Simulation summary

HSE06 ΔSCF gives an O atom (bonded to 2 Al at 1.72 to 1.83 Å and 1 Zn at 1.92 Å; 0.6 Å into the amorphous Al2O3 from the interface) in a stack of a-Al2O3-coated a-In3GaZn2O8 (remark: atoms' shifts narrowly missed their lab check; one small model of the interface; includes this model's interface dipole) an O 1s binding energy shift relative to the average inside the amorphous In3GaZn2O8 of 0.41 eV. r2SCAN ΔSCF predicts that an O atom (bonded to 3 Hf at 2.03 to 2.15 Å; 3.9 Å into the monoclinic HfO2(010) from the electrode's outer plane) in a stack of Mo(110)/monoclinic HfO2(010)/Mo(110) with an excess of 5.6 O atoms nm⁻² (remark: atoms' shifts narrowly missed their lab check; one small model of the interface; the shift's zero is unsure by a few tenths of an eV) has a ΔE_B(O 1s) relative to the m-HfO2(010) average taken 3–5.5 Å from the metal electrode of -0.40 eV. r2SCAN ΔSCF predicts that an O atom (bonded to 3 Al at 1.89 to 2.05 Å and 1 Ti at 2.21 Å; 2.3 Å from the defect's centre; 2.1 Å into the amorphous Al2O3 from the electrode's outer plane) at an O vacancy (3.9 Å into the amorphous Al2O3 from the electrode's outer plane) in a stack of TiN(001)/amorphous Al2O3/TiN(001) with an excess of 5.2 O atoms nm⁻² (remark: atoms' shifts narrowly missed their lab check; one small model of the interface; the stack has a lower, rebuilt form; the shift's zero is unsure by a few tenths of an eV) has an O 1s binding energy minus its average over sites 3 to 5.5 Å from the metal in amorphous Al2O3 without the defect of -0.11 eV. r2SCAN ΔSCF gives an O atom (neighbours Zn at 1.92 Å (which has 4 O), Zn at 1.97 Å (4 O), In at 2.09 Å (4 O), In at 2.34 Å (6 O); 2.88 Å from the defect) at an O vacancy holding one H (charge +1; as H on metal; the missing O was bonded to 1 In, 1 Ga and 2 Zn; nearest metals Ga at 1.9 Å, Zn at 2.0 Å, In at 2.5 Å, Zn at 2.6 Å and Zn at 3.3 Å) in In-Ga-Zn oxide (amorphous, 1:1:4 metal atomic ratio) (remark: not checked against measurements; a learned potential made the glass; without the cell's charged background, about 0.2 eV higher per unit of positive charge) an oxygen 1s core-level binding energy minus its mean value in the film without defects of 0.19 eV.